Simulation summary

- bare Ru(0001), Ru atom (in C7H9Ru; bonded to 5 C, and to 3 Ru of the surface) of the adsorbed product of the step Ru(EtCp)2 → Ru(EtCp)* + EtCp*, coverage 0.99 per nm²: PBEsol ΔSCF on r2SCAN+rVV10 geometries (remark: not checked against measurements; the product may have lower forms; less sure for a transition metal in a compound) core-level Ru 3d5/2 binding-energy shift (relative to Ru bonded to 10 C in gaseous Ru(EtCp)2, after adding the adsorbate-free surface's work function) -0.50 eV